Calculated properties

Task: estimate the PET-OMat-S (machine-learned potential) result for In₈Mg (I4/mmm) (remark: without LO-TO splitting).
Answer: highest phonon wavenumber at q = 0 (without LO–TO splitting) 128 cm^-1

Task: estimate the HLE17 result for Cd₃MgTe₃Se (R3m).
Answer: average electron effective mass 0.16 m₀